DFT results

Formula  Case  Functional  Remark  Result
parallel MgCl2 on PtS2 bilayer at the 50% point between AbC AbC and AbC BcA stacking  sites lettered from the bottom, anions in capitals, strained to a common lattice  optB86b-vdW  not checked against measurements  relative energy with respect to AbC AbC stacking 13.52 meV per unit cell; perpendicular distance between facing atomic planes of neighbouring layers 3.178 angstrom; potential step (top vacuum minus bottom vacuum) 164.2 mV
a bilayer of SnSSe (Se-Sn-S from the bottom) on HfSe2 with its upper layer shifted 7/12 of the cell's long diagonal from AbC CaB stacking  sites lettered from the bottom, anions in capitals, strained to a common lattice, AbC AbC is at 1/3  r²SCAN+rVV10  not checked against measurements  relative energy with respect to AbC AbC stacking 17.72 meV per unit cell; perpendicular distance between facing atomic planes of neighbouring layers 3.269 angstrom; potential step (top vacuum minus bottom vacuum) -342.4 mV
parallel bilayer of CdI2-type PbCl2 with its upper layer shifted 1/6 of the cell's long diagonal from AbC CaB stacking  sites lettered from the bottom, anions in capitals, AbC AbC is at 1/3  r²SCAN+rVV10  not checked against measurements  relative energy with respect to AbC AbC stacking 55.15 meV per unit cell; perpendicular distance between facing atomic planes of neighbouring layers 3.351 angstrom